Calculated properties

| formula | symmetry | method | compression modulus [GPa] |
|---|---|---|---|
| tetragonal Fe2Ru3Ga | P4/mmm, No. 123 | r²SCAN | 235 |
| tetragonal Ti5Co8Rh2In5 | I4/m, No. 87 | r²SCAN | 155 |
| Cs3Fe3Ru4O16 | P-43m | r²SCAN+U | 37 |
| tetragonal MgCo2Be8Si | P-4m2, No. 115 | r²SCAN | 151 |
| trigonal BeB2C2 | P-3m1, No. 164 | r²SCAN | 121 |
| trigonal Mg3TiO4 | P-3m1, No. 164 | r²SCAN+U | 165 |
| SrLaFeTiBN3 | P4/nmm | GGA-PBEsol | 141 |
| tetragonal CeClF | P4_2/mmc, No. 131 | r²SCAN+U | 37 |
| trigonal Cu5V2O10 | P-3m1, No. 164 | r²SCAN+U | 83 |
| GdRuO4 | Pca21 | r²SCAN | 113 |
| trigonal Hf3ZrCrFeAl6 | P3m1, No. 156 | r²SCAN | 124 |
| rhombohedral Bi2CdSe4 | R-3m, No. 166 | r²SCAN+rVV10 | 38 |
| orthorhombic Ba2Sr2BiSbTe | Pmc2_1, No. 26 | r²SCAN+rVV10 | 28 |
| hexagonal ScCo3B2 | P6/mmm, No. 191 | r²SCAN | 226 |
| hexagonal Zr2Ir3Pt3 | P6_3/mmc, No. 194 | r²SCAN | 265 |
| rhombohedral BaMgAsF | R-3m, No. 166 | r²SCAN+rVV10 | 54 |
| tetragonal LaBeAs2 | P4/nmm, No. 129 | r²SCAN | 77 |
| monoclinic LiCuMg3Ni3O8 | C2/m, No. 12 | r²SCAN+U | 176 |
| tetragonal CoIr | P4/mmm, No. 123 | r²SCAN | 261 |
| tetragonal TiCrMnC | P4/mmm, No. 123 | r²SCAN | 132 |
| Cs23Ti12O35 | P1 | r²SCAN+U | 28 |
| MnRuO3 | R-3 | r²SCAN+U | 157 |
| NaLi3Hg2O4 | C222 | r²SCAN | 48 |
| NdFeO3 | Pnma | r²SCAN+U | 184 |
| orthorhombic Co2MnO5(OH) | Pmn2_1, No. 31 | r²SCAN+rVV10 | 233 |
| triclinic Zr7CN8 | P-1, No. 2 | r²SCAN | 186 |
| monoclinic MnCr5N3 | Cm, No. 8 | GGA-PBEsol | 283 |
| trigonal Ge2ReO6 | P-31m, No. 162 | r²SCAN | 261 |
| rhombohedral InGaSeS | R3m, No. 160 | r²SCAN+rVV10 | 32 |
| hexagonal HfTiB4 | P6/mmm, No. 191 | r²SCAN | 257 |
| rhombohedral CaTiO2 | R-3m, No. 166 | r²SCAN+U | 138 |
| hexagonal FeRu | P-6m2, No. 187 | r²SCAN | 217 |